Calculated properties

C2H4 adsorbed on fluorinated α-Al2O3(0001), with 15.3 bridging F per nm², coverage 0.73 per nm², intact / ωB97M-V//r²SCAN+rVV10 (remark: not checked against measurements) / adsorption energy (negative if bound) -0.19 eV
Al on Hf's site in a stack of amorphous HfO2 and amorphous SiO2 between TiN(001) electrodes with 1.7 more O per nm², 2.4 Å from the outer electrode plane, interface 1 (a-HfO$_2$), nearest neighbours 1 N + 6 O, 8.6×10¹³ per cm² / HSE06 (remark: one site in one model; a hybrid's energy for a metal is a doubtful reference; not checked against measurements) / formation energy at the electrode's Fermi level (against fcc Al and hcp Hf) 1.21 eV